At the r2SCAN meta-GGA level, Co5GaB2 (Immm) shows a site moments (Ga) of -0.03 μB and a site moments (B) of -0.09 μB.

At the r2SCAN meta-GGA level, Y₄RhIn (#15) shows a site moments (Rh) of 0.06 μB.